Computed values

[rev-vdW-DF2] EtCp-covered Ru(10-15) surface (2.4 ligands/nm²) with one H adatom added, 1.69 nm² cell (remark: this method missed its lab check on clean surfaces; the clean surface's cell may differ in width): adsorption energy penalty vs. the clean surface (positive = weaker binding) = 0.12 eV
[DFT-r2SCAN] Cl_i defect in amorphous In-Ga-Zn oxide, cation ratio In:Ga:Zn = 5:1:6, Fermi level at the conduction band minimum, against ½Cl2 (remark: a learned potential made the glass; not checked against measurements): SD of E_form over sites (charge state -1) = 0.41 eV
[DFT-r2SCAN] polar orthorhombic (Pca21) ZrO2 with Ni on 3.12% of the cation sites and compensating vacancies on 1.56% of the O sites, stress-free, one quasi-random Zr31NiO63 cell (remark: not checked against measurements): mean high-frequency relative permittivity = 5.00
[HISS] O₂Si≡Si• centre near the SiO2/Si(001) interface, model 2, 0.9 Å into the amorphous SiO2 from interface 1, total charge 0, reaction: Si-H → H in one of that atom's back bonds (remark: one path at one site in one model; the bonds that change differ from those named; a lower spin state wasn't relaxed; the same calculation in HSE06 missed its lab check): activation energy of the forward reaction = 2.69 eV, barrier height for the reverse reaction = 1.41 eV